DFT results

rhombohedral TiMoC₂ (R-3m, No. 166) by r2SCAN+rVV10 => mean density of states in a window of roughly ±0.2 eV centred on E_F 0.316 states/eV per atom, average band velocity magnitude at E_F 5.442 10⁵ m/s
La2Pt3NiIn2 (P3m1) by DFT (PBEsol) => cell volume per atom 20.8 Å³/atom